Simulation summary

According to DFT-r2SCAN, CaPd(CO3)2 (R-3) (at 600 K) has a lattice thermal conductivity along the a axis within a single 100 nm grain of 2.4 W/(m K), a lattice thermal conductivity along the b axis within a single 100 nm grain of 2.4 W/(m K) and an intragrain lattice thermal conductivity along c for a grain size of 100 nm of 1.9 W/(m K).